| formula | symmetry | case | theory | result |
|---|---|---|---|---|
| La4Co2Sn5 | C2/m | - | LDA | computed band gap E_g 0.0 eV |
| Li4SrBi2 | R-3m | (11-20) surface, 7.2 Å slab | HSE12+SOC | valence band maximum below the vacuum level 4.0 eV |